normal Si-O bond in the near-interface region of the HfSiO<sub>4</sub>/Si(001) stack, 0.1 Å into the Si from interface 1, the upper (001) face of Si against HfSiO4, total charge 0, reaction: among the atoms of Si-O + H2O, a step that breaks O-H and forms Si-O and O-H
functional: r²SCAN
remark: one path at one site in one model; a more direct path may be much lower; not checked against measurements
apparent activation energy relative to the separated neutral site and gas-phase H<sub>2</sub>O: 1.45 eV